[HISS] an O vacancy near the interface of HfO2 on Si(001), 6.6 Å into the amorphous HfO2 from interface 2, the lower (001) face of Si against HfO2, at a site bonded to 3 Hf (remark: one site in one model; shallow levels aren't counted; a lower structure may be missing): Fermi-level-independent charge state within the band gap of Si = 2 e